DFT results

Formula, Case, Method, Remark, Result
"cobalt (0001) surface, bare before adsorption, with 6.3 × 10¹⁴ Cl atoms/cm² adsorbed", "reaction Cl(g) → Cl(surface), periodic surface cell, 0.63 nm² in area", r2SCAN+rVV10, this method missed its lab check, mean ΔE_rxn from zero up to this coverage -3.97 eV
"O-covered InP(110) at a coverage of 12.2 O atoms/nm², starting from the clean surface", "reaction O(g) → O(surface), periodic surface cell, 1.47 nm² in area", rev-vdW-DF2//r2SCAN+rVV10, "r2SCAN+rVV10 missed its lab check on metals; a rebuilt layer, which a real surface needn't reach", mean ΔE_rxn from zero up to this coverage -6.05 eV
"TiSi2(C54)(001), rearranged from the bare surface, at 0.6 adsorbed S per nm²", "reaction H2S(g) → S(surface) + H2(g), periodic surface cell, 1.57 nm² in area", rev-vdW-DF2//r2SCAN+rVV10, "not checked against measurements; a rebuilt layer, which a real surface needn't reach", mean ΔE_rxn from zero up to this coverage -2.10 eV
"initially bare rutile GeO2(110), after adsorbing 1.9 HF per nm²", "reaction HF(g) → HF(surface, split or whole), 1.07 nm² cell", r2SCAN+rVV10, not checked against measurements; sensitive to the slab's thickness, "mean ΔE_rxn from zero up to this coverage -1.94 eV; avg. reaction energy, initial coverage 0.9 nm⁻², final coverage as stated -1.94 eV"
"GaN(0001), with NH2 on three in four of the top Ga atoms and NH3 on the rest, after adsorbing 1.0 HCl per nm²", "reaction HCl(g) → HCl(surface, split or whole), 1.05 nm² cell", HSE06//r2SCAN+rVV10, "not checked against measurements; a rebuilt layer, which a real surface needn't reach; the polar slab has an unscreened field", mean ΔE_rxn from zero up to this coverage -1.39 eV
"HCl/4H-SiC(11-20) at 14.9 HCl nm⁻², from the clean surface", "reaction HCl(g) → HCl(surface, split or whole), periodic surface cell, 1.07 nm² in area", HSE06//r2SCAN+rVV10, "r2SCAN+rVV10 missed its lab check on metals; a rebuilt layer, which a real surface needn't reach", "mean ΔE_rxn from zero up to this coverage -1.76 eV; avg. reaction energy, initial coverage 11.2 nm⁻², final coverage as stated -0.28 eV"
Ge(100)-(2×1):Cl (one Cl per dimer atom) with 0.8 O per nm² adsorbed, "reaction 1/2 O2(g) → O(surface), periodic surface cell, 1.28 nm² in area", r2SCAN+rVV10, "this method missed its lab check on metals; a rebuilt layer, which a real surface needn't reach", mean ΔE_rxn from zero up to this coverage -2.63 eV
"iridium (100) surface, bare before adsorption, with 6.8 × 10¹⁴ O atoms/cm² adsorbed", "reaction O(g) → O(surface), periodic surface cell, 1.18 nm² in area", r2SCAN+rVV10, this method missed its lab check, mean ΔE_rxn from zero up to this coverage -5.04 eV
"gold (111) surface, bare before adsorption, with 3.4 × 10¹⁴ Cl atoms/cm² adsorbed", "reaction 1/2 Cl2(g) → Cl(surface), periodic surface cell, 0.87 nm² in area", rev-vdW-DF2//r2SCAN+rVV10, r2SCAN+rVV10 missed its lab check, "mean ΔE_rxn from zero up to this coverage -1.03 eV; avg. reaction energy, initial coverage 1.1 nm⁻², final coverage as stated -1.02 eV"
"rhodium (111) surface, bare before adsorption, with 16.1 × 10¹⁴ F atoms/cm² adsorbed", "reaction 1/2 F2(g) → F(surface), periodic surface cell, 0.75 nm² in area", r2SCAN+rVV10, "this method missed its lab check; a rebuilt layer, which a real surface needn't reach; r2SCAN+rVV10's magnetism here may be an artefact", "mean ΔE_rxn from zero up to this coverage -2.46 eV; avg. reaction energy, initial coverage 12.1 nm⁻², final coverage as stated -2.07 eV"
"initially bare GaAs(110), after adsorbing 3.0 Br per nm²", "reaction Br(g) → Br(surface), 1.35 nm² cell", rev-vdW-DF2//r2SCAN+rVV10, "r2SCAN+rVV10 missed its lab check on metals; a rebuilt layer, which a real surface needn't reach", mean ΔE_rxn from zero up to this coverage -2.82 eV